Calculated properties

Mg3BeSe2Te2 [R3m] by rSCAN → electron effective mass m* 0.22 m₀
Cs2SnHgCl6 [R-3] by DFT (r2SCAN) (remark: doubtful) → electron effective mass m* 0.24 m₀
ordered BeSiP1.5As0.5 [C2, No. 5] by DFT (PBEsol) → electron effective mass m* 0.32 m₀
ordered Sn0.25Ge0.5Si0.25O2 [Immm, No. 71] by DFT (PBEsol) → electron effective mass m* 0.26 m₀
ordered Be2Zn0.5Cd0.5Se3 [P1, No. 1] by DFT (LDA) → electron effective mass m* 0.18 m₀
MgZn2P2 [P-3m1, No. 164] by MS2 → electron effective mass m* 0.22 m₀
Sr2HfSe4 [Pbam, No. 55] by DFT (PBEsol) → electron effective mass m* 0.46 m₀
Rb2AsBr5 [I4mm, No. 107] by BLYP → electron effective mass m* 0.92 m₀
CuLu3Sb2Te2 [P-4m2, No. 115] by DFT (r2SCAN) → electron effective mass m* 1.06 m₀
SnGe2O6 [Ima2, No. 46] by MS0 → electron effective mass m* 0.33 m₀
La3YSe6 [P3m1, No. 156] by DFT (PBEsol) (remark: doubtful) → electron effective mass m* 0.65 m₀
La2SSeH2 [P-3m1, No. 164] by DFT (r2SCAN) → electron effective mass m* 0.43 m₀
CsHgBrCl2 [P2_1/m, No. 11] by PBEsol+D3 → electron effective mass m* 0.67 m₀
ordered Mg0.5Cd0.5S0.5Se0.5 [P6_3mc, No. 186] by DFT (r2SCAN) → electron effective mass m* 0.18 m₀
K2HgSiS3Se [Cm, No. 8] by N12 → electron effective mass m* 0.26 m₀
CaMg2H6 [P4/mmm] by vdW-DF-C09 → electron effective mass m* 0.55 m₀